* an O vacancy with added F near the interface of amorphous SiO2 on amorphous InGaZnO4 (model 2), 6.4 Å into the amorphous InGaZnO4 from interface 2: DFT-HSE06 (remark: one site in one model; includes a wider rearrangement of the stack; a lower structure may be missing; not checked against measurements) energy to release F to an interstitial site 7.0 Å into amorphous InGaZnO<sub>4</sub>, Fermi level at the VBM of amorphous InGaZnO<sub>4</sub> -2.03 eV, E<sub>b</sub>(F) referenced to F interstitial 7.0 Å inside a-InGaZnO<sub>4</sub>, bound > 0, E<sub>F</sub> = midgap of a-InGaZnO<sub>4</sub> 1.05 eV, fluorine binding energy with respect to interstitial F 7.0 Å into amorphous InGaZnO<sub>4</sub> (positive = bound), Fermi level at the conduction-band minimum of amorphous InGaZnO<sub>4</sub> 1.05 eV